Calculated properties

CoRu7 (P-6m2), (10-11) surface, ending in CoRu over 2 Ru by r2SCAN meta-GGA => work function 4.60 eV